First-principles data

monoclinic FrGaS2 (C2/c)
functional: HSE06
cell length a: 7.691 Å
b-axis lattice constant: 12.60 Å
cell parameter along the c axis: 5.950 Å
density ρ: 4.446 g/cm³
mean nearest-neighbour distance: 2.659 Å
interaxial angle β in the conventional cell: 112.4 deg

orthorhombic Rb2PbTe2 (Ibam), point defect Sn(Pb), 1/6 substitution
functional: CAM-B3LYP
calculated width of the largest electronic gap close to E_F: 3.942 eV
calculated ε(lowest unoccupied) − ε(highest occupied): 3.942 eV

cubic ScCo (Pm-3m), point defect Al(Co), 1/16 substitution
functional: PBEsol+DMFT
largest screened d-shell local moment in the paramagnetic phase: 0.268 μ_B
largest instantaneous d-shell moment m_inst: 1.437 μ_B

Mn5Ga6 (Immm)
functional: PBEsol
heat of formation: -0.10 eV atom⁻¹

(100)-oriented tetragonal HfNb2Ga2 surface (P4/mbm), 7.0 Å thick layer
functional: vdW-DF-C09
work function φ: 3.79 eV

Pd9GaSn2 (P4/mmm)
functional: r2SCAN
cell length a: 3.977 Å
cell parameter along the c axis: 11.81 Å

monoclinic Ga8RhSe7 (C2/m), two solute atoms near each other
functional: WC
remark: doubtful
total spin magnetic moment of the cell: 0.015 μ_B
largest local magnetic moment (spin contribution): 0.005 μ_B

tetragonal Pt9CuZn2 (P4/mmm), point defect Ga(Zn), 1/8 substitution
functional: r2SCAN+SOC
N(E) within ~0.4 eV of E_F: 0.744 states/eV per atom